Simulation summary

r2SCAN run on Ga₃Ti₅S (P6₃/mcm) finished: density of electronic states at εF = 0.57 per eV per atom
r2SCAN run on Al₄PdSi (I4₁/amd) finished: σ_abs/V for a small spherical nanoparticle in water at λ = 400–700 nm = 7.8 μm²/μm³, σ_abs/V for a small spherical nanoparticle in water at λ = 700–1350 nm = 3.6 μm²/μm³
HSE06 run on Li2NpPuF8 (I-4) finished: computed electronic band gap = 2.85 eV
r2SCAN run on AgSnVO5 (C2/c) finished: volume = 13.5 Å3/atom
r2SCAN run on Ru₃Zr₃Ge₂B (P-62m) finished: volume = 15.4 Å3/atom
r2SCAN shifted to the HSE06 gap run on CsPuS₂O₈ (P-1) finished: long-wavelength refractive index = 1.58, ε∞ = 2.49, index of refraction at 589 nm = 1.59, Δn (long-wavelength limit) = 0.015, refractive-index anisotropy at 589 nm = 0.016, νd = 72
r2SCAN+SOC run on C₄H₃BrN₂ (P2₁/c) finished: VB spin splitting = 0.00 meV, spin-splitting parameter α of the valence band = 0.00 eV Å, CB spin splitting = 0.00 meV, SOC-induced spin-splitting parameter α (conduction band) = 0.00 eV Å
r2SCAN run on LaPt3As (I4mm) finished: wavelength at the reflectance minimum = 610 nm, reflectivity at the dip wavelength = 36 %
r2SCAN run on Nb₂Hf₃B₆ (Cmmm) finished: ωp = 4.28 eV, Fermi velocity vF (rms) = 5.34 ×10⁵ m/s, product of resistivity and mean free path = 15.6 ×10⁻¹⁶ Ω m², minimum plasma energy ħω_p = 2.95 eV, largest principal plasma frequency = 5.53 eV, best-axis ρλ = 9.26 ×10⁻¹⁶ Ω m²
r2SCAN+rVV10 run on ordered Rb₀.₅Na₀.₅InI₃ (R3) finished: normalized first moment of the occupied I 5p projected density of states about the VBM = -2.14 eV
r2SCAN+U+rVV10 run on Mg₅CuCl₁₂ (C2/m) finished: volume = 21.8 Å3/atom
r2SCAN run on Ga₅Pt₂Sr₅ (C2/m) finished: density of electronic states at εF = 0.88 per eV per atom
r2SCAN+rVV10 run on Sr₁₂P₅N₂ (C2/m) finished: stiffness coefficient c11 = 66.6 GPa, stiffness coefficient c12 = 22.7 GPa, stiffness coefficient c13 = 27.8 GPa, stiffness coefficient c22 = 72.3 GPa, stiffness coefficient c23 = 20.7 GPa, stiffness coefficient c33 = 71.1 GPa
r2SCAN+U run on Ni₃CdCs₄F₁₂ (R-3m) finished: number of 5p electrons per cesium atom in filled states = 6.0, normalized first moment of the occupied Cs 5p projected density of states about the VBM = -5.30 eV, number of 4d electrons per cadmium atom in filled states = 10, normalized first moment of the occupied Cd 4d projected density of states about the VBM = -5.75 eV, number of 3d electrons per nickel atom in filled states = 8.2, normalized first moment of the occupied Ni 3d projected density of states about the VBM = -1.61 eV
r2SCAN run on α-NaFeO2-type HfSrN₂ finished: modulus of the hafnium nuclear quadrupole coupling e²Qq/h = 791 MHz, Hf NQR frequency ν_NQR (highest line) = 170 MHz, main component Vzz of the EFG tensor at N = 0.028 ×10²¹ V/m², asymmetry parameter of the electric field gradient at N = 0.00, modulus of the nitrogen nuclear quadrupole coupling e²Qq/h = 0.014 MHz, N NQR frequency ν_NQR (highest line) = 0.010 MHz
r2SCAN run on Sr3Ce2PaN6 (C2/m) finished: computed SOC-corrected band gap = 0.00 eV